Calculated properties

Within PET-OMat-S (machine-learned potential), tetragonal Al$_2$CuNi in #123 is found to have a frequency of the lowest Γ-point optical mode (negative values denote imaginary frequencies) of 89.45 cm^-1.
trigonal BiZnCsF$_6$ in #149 was studied in r²SCAN, where its cell volume per atom equals 20.9 Å³ per atom.
hexagonal CdRh$_3$ in #194 was studied in r²SCAN, where its resistivity ρ at 300 K equals 25.3 micro-ohm cm.
Within HSE06, monoclinic LaHS$_2$ in #11 (-2% uniaxial strain along [100]) is found to have a theoretical minimum vertical band gap of 3.450 eV, a strain-induced change in total energy of 1.742 meV per atom and an applied uniaxial stress (σ > 0 for tension) of -1.239 GPa.
Au3Tl2InO6 in C2/m was studied in r2SCAN+D3(BJ)-ATM, where its ΔE$_f$ equals -0.73 eV atom⁻¹.
Within PBEsol, monoclinic HfCd$_3$Mg$_3$O$_8$ in #12 (remark: doubtful) is found to have an average electronic part of the relative permittivity of 4.438 and a directionally averaged long-wavelength refractive index of 2.107.
Within optPBE-vdW, tetragonal ordered AlP$_{0.5}$As$_{0.5}$ in #115 (-1.2% uniaxial strain along [001]) is found to have a cell volume per atom of 22.2 Å³ per atom.
CdSiF6 in R-3 (+2% biaxial strain in the (10-10) plane, other dimensions held) was studied in SevenNet-0 (machine-learned potential), where its strain-induced change in total energy equals 2.509 meV per atom and its average in-plane stress (σ$_{xx}$ + σ$_{yy}$)/2 (tensile > 0) equals 1.437 GPa.
Within r²SCAN, tetragonal Ga$_2$FeTe$_4$ in #111 (remark: not the ground state) is found to have a ΔE$_f$ of -0.30 eV atom⁻¹.
orthorhombic NiAgHf$_2$ in #38 was studied in PBEsol, where its bulk modulus B equals 141 GPa.
Within r²SCAN, monoclinic CuFeBa$_4$O$_6$ in #12 is found to have a theoretical density of 6.034 g/cm³, a unit-cell edge length a of 5.773 Å, a unit-cell parameter c of 5.771 Å and a β (conventional cell) of 98.51 °.
Within optB88-vdW, trigonal Ta$_2$Nb$_2$CN$_3$ in #156 is found to have a theoretical electronic band gap of 0.00 eV.
Within MS-B86bl, SrFeCoSi2 in I-4m2 is found to have a theoretical electronic band gap of 0.00 eV.
tetragonal ZnNiPtAg in #119 was studied in PET-OMat-S (machine-learned potential), where its elastic stiffness c44 equals 55.75 GPa and its polycrystalline Poisson's ratio ν (Hill average) equals 0.392.
Within optB88-vdW, trigonal SnGe$_5$Se$_5$Te in #156 is found to have a theoretical minimum vertical band gap of 0.575 eV.
Fr2Na3Cl5 in C2/m was studied in PET-MAD-S 1.6 (machine-learned potential), where its Hill shear modulus equals 8.20 GPa, its Young's modulus (Voigt–Reuss–Hill average) equals 21.48 GPa, its maximum zone-centre phonon frequency ω$_{max}$ of the modelled cell equals 175.8 cm^-1, its polycrystalline Poisson's ratio ν (Hill average) equals 0.310, its longitudinal wave velocity of the polycrystalline aggregate equals 2.843 km/s and its S-wave velocity of the polycrystalline material equals 1.493 km/s.
trigonal Ga$_2$Ni$_2$MgLa in #164 (at 3 GPa) was studied in r²SCAN, where its frequency of the lowest Γ-point optical mode (negative values denote imaginary frequencies) equals 99.39 cm^-1.
Within optB88-vdW, Al5P2As2Sb in R3m is found to have a theoretical electronic band gap of 0.61 eV.
triclinic CuLu$_3$O$_6$ in #2 was studied in LDA (remark: doubtful), where its directional harmonic mean hole mass ⟨1/m$_h$*⟩⁻¹ equals 1.231 m₀.
trigonal Ta$_4$Ti$_2$CN$_5$ in #156 was studied in PBEsol, where its ΔE$_f$ equals -1.22 eV atom⁻¹.
Within G0W0+BSE, tetragonal ScLiO$_2$ in #141 is found to have a lowest direct exciton binding energy of 0.556 eV and a 589 nm refractive index with excitonic contributions included of 1.949.
Within PET-MAD-S 1.6 (machine-learned potential), tetragonal InBaSiF in #129 (remark: without LO-TO splitting) is found to have a highest-frequency Γ mode without LO–TO splitting of 285 cm^-1.
Within PBEsol, triclinic Ga$_2$MgSeSTe$_2$ in #1 is found to have a m$_e$* of 0.20 m₀.
cubic Cd$_4$Mo in #229 (on the lattice of MoIn4) was studied in HISS, where its magnetization M equals 0.80 Bohr magnetons per atom.